amorphous indium gallium zinc oxide with an atomic ratio of In:Ga:Zn = 2:3:1, In atom (bonded to 5 O; 3.96 Å from the defect) at interstitial H (charge -1; as a hydroxyl; nearest metals In at 2.3 Å, Ga at 2.5 Å, Ga at 2.6 Å, Ga at 2.7 Å and Zn at 3.0 Å) by LAK on r²SCAN geometries (remark: such values missed their lab check, which had only other elements; a learned potential made the glass; metals trap two of the electrons, and in HSE06 such forms are almost never as stable as charge +1; includes a lasting rearrangement of the glass) → C_Q(¹¹⁵In) -242 MHz
non-crystalline In-Zn oxide of metal composition In:Zn = 5:1, In atom (bonded to 6 O; 3.92 Å from the defect) at an O vacancy holding one H (charge +1; as H on metal; the missing O was bonded to 3 In; nearest metals In at 1.9 Å, In at 2.0 Å, In at 2.1 Å, Zn at 3.5 Å and In at 3.5 Å) by LAK on r²SCAN geometries (remark: such values missed their lab check, which had only other elements; a learned potential made the glass) → C_Q(¹¹⁵In) -210 MHz
non-crystalline In-Zn oxide of metal composition In:Zn = 2:1, In atom (bonded to 4 O at 2.04 to 2.07 Å), defect-free, quenched sample 3 by LAK on r²SCAN geometries (remark: such values missed their lab check, which had only other elements; a learned potential made the glass) → C_Q(¹¹⁵In) 304 MHz
amorphous In-Zn oxide (In:Zn = 1:1), In atom (bonded to 4 O at 2.06 to 2.11 Å), defect-free, quenched sample 6 by LAK on r²SCAN geometries (remark: such values missed their lab check, which had only other elements; a learned potential made the glass) → C_Q(¹¹⁵In) 351 MHz
a-InGaZnO4 obtained at a quenching rate of 3 K ps⁻¹, In atom (bonded to 5 O; 2.19 Å from the defect) at an O vacancy (charge +2; the missing O was bonded to 2 In and 2 Zn; nearest metals Zn at 2.1 Å, In at 2.2 Å, In at 2.3 Å, Zn at 2.5 Å and Ga at 2.7 Å) by LAK on r²SCAN geometries (remark: such values missed their lab check, which had only other elements; a learned potential made the glass; includes a lasting rearrangement of the glass; the sign means little, as η is near 1) → C_Q(¹¹⁵In) -198 MHz
non-crystalline In-Ga oxide of metal composition In:Ga = 1:1, In atom (bonded to 5 O at 2.04 to 2.29 Å), defect-free, quenched sample 5 by r²SCAN with semicore states (remark: such values missed their lab check, which had only other elements; a learned potential made the glass) → C_Q(¹¹⁵In) 217 MHz
non-crystalline In-Ga oxide of metal composition In:Ga = 2:1, In atom (with a share of the trapped electrons; neighbours O at 2.06, 2.11 and 2.13 Å; nearest metal Ga at 2.64 Å; 5.34 Å from the defect) at interstitial H (charge -1; as a hydroxyl; nearest metals In at 2.5 Å, In at 2.7 Å, In at 2.7 Å, In at 2.7 Å and In at 2.8 Å) by HSE06 on r²SCAN geometries (remark: such values missed their lab check, which had only other elements; a learned potential made the glass; metals trap two of the electrons, and in HSE06 such forms are almost never as stable as charge +1; includes a lasting rearrangement of the glass) → C_Q(¹¹⁵In) 372 MHz, EFG asymmetry parameter η 0.09
non-crystalline In-Ga oxide of metal composition In:Ga = 3:1, In atom (bonded to 6 O at 2.03 to 2.51 Å), defect-free, quenched sample 7 by LAK on r²SCAN geometries (remark: such values missed their lab check, which had only other elements; a learned potential made the glass; the sign means little, as η is near 1) → C_Q(¹¹⁵In) -343 MHz
amorphous indium gallium zinc oxide with an atomic ratio of In:Ga:Zn = 2:1:3, In atom (with a share of the trapped electrons; neighbours O at 2.16, 2.17, 2.25, 2.26 and 2.61 Å; nearest metal Zn at 2.62 Å; 2.06 Å from the defect) at an O vacancy (charge 0; the missing O was bonded to 2 In and 1 Zn; nearest metals Zn at 1.3 Å, In at 2.1 Å, In at 2.2 Å, Ga at 2.9 Å and Ga at 3.0 Å) by HSE06 on r²SCAN geometries (remark: such values missed their lab check, which had only other elements; a learned potential made the glass) → C_Q(¹¹⁵In) 277 MHz, EFG asymmetry parameter η 0.74
amorphous In-Ga-Zn oxide (In:Ga:Zn = 3:2:1), In atom (bonded to 4 O; to 5 O without the defect; 2.33 Å from the defect) at an O vacancy holding two H (charge +2; as one H on metal and a hydroxyl; the missing O was bonded to 1 In, 1 Ga and 1 Zn; nearest metals Zn at 1.9 Å, Ga at 1.9 Å, In at 2.3 Å, Ga at 3.3 Å and In at 3.7 Å) by r2SCAN meta-GGA (remark: such values missed their lab check, which had only other elements; a learned potential made the glass) → C_Q(¹¹⁵In) -210 MHz, EFG asymmetry parameter η 0.51
amorphous indium gallium zinc oxide with an atomic ratio of In:Ga:Zn = 10:1:1, In atom (bonded to 6 O; 3.30 Å from the defect) at interstitial H (charge +1; as a hydroxyl; nearest metals In at 2.7 Å, In at 2.7 Å, In at 2.9 Å, Zn at 3.1 Å and In at 3.1 Å) by LAK on r²SCAN geometries (remark: such values missed their lab check, which had only other elements; a learned potential made the glass) → C_Q(¹¹⁵In) -167 MHz
amorphous indium gallium zinc oxide with an atomic ratio of In:Ga:Zn = 2:1:2, In atom (bonded to 6 O at 2.05 to 2.42 Å), defect-free, quenched sample 7 by LAK on r²SCAN geometries (remark: such values missed their lab check, which had only other elements; a learned potential made the glass) → C_Q(¹¹⁵In) -161 MHz
amorphous indium gallium zinc oxide with an atomic ratio of In:Ga:Zn = 1:4:1, In atom (bonded to 6 O; 3.96 Å from the defect) at an O vacancy (charge 0; the missing O was bonded to 2 Ga; nearest metals Ga at 1.7 Å, Ga at 1.7 Å, Zn at 2.7 Å, Ga at 2.9 Å and Zn at 3.1 Å) by HSE06 on r²SCAN geometries (remark: such values missed their lab check, which had only other elements; a learned potential made the glass) → C_Q(¹¹⁵In) 266 MHz
amorphous In-Ga-Zn oxide (In:Ga:Zn = 1:2:1), In atom (bonded to 5 O; 3.96 Å from the defect) at an O vacancy with one H 3.9 Å away (charge -1; as H on metal; the missing O was bonded to 2 Ga and 1 Zn; the metals nearest to the vacant site are Ga at 1.3 Å, Ga at 2.1 Å, In at 2.1 Å, Ga at 3.3 Å and Ga at 3.4 Å) by r2SCAN meta-GGA (remark: such values missed their lab check, which had only other elements; a learned potential made the glass; metals trap two of the electrons, and in HSE06 such forms are almost never as stable as charge +1) → C_Q(¹¹⁵In) 293 MHz, EFG asymmetry parameter η 0.16
amorphous In-Ga-Zn oxide (In:Ga:Zn = 3:1:1), In atom (bonded to 5 O; 2.71 Å from the defect) at interstitial H (charge +1; as a hydroxyl; nearest metals In at 2.3 Å, In at 2.6 Å, In at 2.7 Å, In at 2.9 Å and In at 3.3 Å) by r2SCAN meta-GGA (remark: such values missed their lab check, which had only other elements; a learned potential made the glass; includes a lasting rearrangement of the glass) → C_Q(¹¹⁵In) -230 MHz, EFG asymmetry parameter η 0.54
non-crystalline In-Ga oxide of metal composition In:Ga = 1:5, In atom (with a share of the trapped electrons; neighbours O at 2.18, 2.19, 2.19, 2.21 and 2.53 Å; nearest metal In at 2.86 Å; 3.7 Å from the defect) at interstitial H (charge -1; as a hydroxyl; nearest metals Ga at 2.5 Å, Ga at 2.6 Å, Ga at 2.8 Å, Ga at 3.0 Å and Ga at 3.2 Å) by HSE06 on r²SCAN geometries (remark: such values missed their lab check, which had only other elements; a learned potential made the glass; metals trap two of the electrons, and in HSE06 such forms are almost never as stable as charge +1; includes a lasting rearrangement of the glass) → C_Q(¹¹⁵In) 194 MHz, EFG asymmetry parameter η 0.55
amorphous In-Ga-Zn oxide (In:Ga:Zn = 4:1:1), In atom (bonded to 5 O; 2.43 Å from the defect) at interstitial H (charge -1; as a hydroxyl; nearest metals In at 2.4 Å, Ga at 2.5 Å, In at 2.5 Å, In at 2.6 Å and Zn at 2.7 Å) by LAK on r²SCAN geometries (remark: such values missed their lab check, which had only other elements; a learned potential made the glass; it may ionize in a larger cell; metals trap two of the electrons, and in HSE06 such forms are almost never as stable as charge +1; includes a lasting rearrangement of the glass) → C_Q(¹¹⁵In) -174 MHz
amorphous indium gallium zinc oxide with an atomic ratio of In:Ga:Zn = 5:1:3, In atom (bonded to 5 O; 3.89 Å from the defect) at an O vacancy with one H 3.8 Å away (charge -1; as H on metal; the missing O was bonded to 1 Ga and 2 Zn; the metals nearest to the vacant site are In at 1.6 Å, In at 1.8 Å, Zn at 1.9 Å, Zn at 3.5 Å and In at 3.6 Å) by HSE06 on r²SCAN geometries (remark: such values missed their lab check, which had only other elements; a learned potential made the glass; it may ionize in a larger cell; metals trap two of the electrons, and in HSE06 such forms are almost never as stable as charge +1) → C_Q(¹¹⁵In) -202 MHz
a-In2O3, In atom (neighbours O at 2.09, 2.19, 2.21, 2.22 and 2.29 Å; H at 1.87 Å; nearest metal In at 3.02 Å; 1.87 Å from the defect) at an O vacancy with one H 2.6 Å away (charge -1; as H on metal; the missing O was bonded to 4 In; the metals nearest to the vacant site are In at 1.8 Å, In at 2.1 Å, In at 2.3 Å, In at 3.0 Å and In at 3.9 Å) by r2SCAN meta-GGA (remark: such values missed their lab check, which had only other elements; a learned potential made the glass; it may ionize in a larger cell; metals trap two of the electrons, and in HSE06 such forms are almost never as stable as charge +1) → C_Q(¹¹⁵In) 234 MHz, EFG asymmetry parameter η 0.12
amorphous indium gallium zinc oxide with an atomic ratio of In:Ga:Zn = 5:1:6, In atom (bonded to 5 O at 2.09 to 2.18 Å), defect-free, quenched sample 5 by LAK on r²SCAN geometries (remark: such values missed their lab check, which had only other elements; a learned potential made the glass) → C_Q(¹¹⁵In) 181 MHz
non-crystalline In-Zn oxide of metal composition In:Zn = 1:3, In atom (with a share of the trapped electrons; neighbours O at 2.08, 2.09 and 2.17 Å; nearest metal In at 3.04 Å; 1.5 Å from the defect) at an O vacancy (charge 0; the missing O was bonded to 2 In and 2 Zn; nearest metals In at 1.5 Å, In at 2.0 Å, Zn at 2.5 Å, Zn at 2.9 Å and Zn at 3.0 Å) by r2SCAN meta-GGA (remark: such values missed their lab check, which had only other elements; a learned potential made the glass; includes a lasting rearrangement of the glass) → C_Q(¹¹⁵In) 233 MHz, EFG asymmetry parameter η 0.32
amorphous In-Ga-Zn oxide (In:Ga:Zn = 2:1:1), In atom (bonded to 6 O; 3.60 Å from the defect) at an O vacancy (charge +2; the missing O was bonded to 1 In and 2 Ga; nearest metals Ga at 1.7 Å, Ga at 2.2 Å, In at 2.3 Å, Zn at 3.1 Å and In at 3.3 Å) by LAK on r²SCAN geometries (remark: such values missed their lab check, which had only other elements; a learned potential made the glass; includes a lasting rearrangement of the glass) → C_Q(¹¹⁵In) -169 MHz
non-crystalline In-Zn oxide of metal composition In:Zn = 1:5, In atom (bonded to 5 O; to 6 O without the defect; 2.64 Å from the defect) at an O vacancy holding one H (charge +1; as H on metal; the missing O was bonded to 1 In and 3 Zn; nearest metals Zn at 2.0 Å, Zn at 2.2 Å, In at 2.6 Å, Zn at 2.7 Å and Zn at 3.2 Å) by HSE06 on r²SCAN geometries (remark: such values missed their lab check, which had only other elements; a learned potential made the glass) → C_Q(¹¹⁵In) 304 MHz
amorphous In-Ga-Zn oxide (In:Ga:Zn = 3:1:2), In atom (bonded to 5 O; 3.25 Å from the defect) at an O vacancy holding two H (charge +2; as one H on metal and a hydroxyl; the missing O was bonded to 1 In and 2 Zn; nearest metals Zn at 1.9 Å, Zn at 2.0 Å, In at 2.1 Å, In at 3.3 Å and Ga at 3.4 Å) by HSE06 on r²SCAN geometries (remark: such values missed their lab check, which had only other elements; a learned potential made the glass) → C_Q(¹¹⁵In) -190 MHz